Calculated properties

| Crystal | Space group | Method | Heat of formation [eV per atom] |
|---|---|---|---|
| Si3CGe2 | I-4m2, No. 119 | GGA-PBEsol | 0.3 |
| ordered Ba0.5Ca0.5CdSi | Pmm2, No. 25 | GGA-PBE | -0.3 |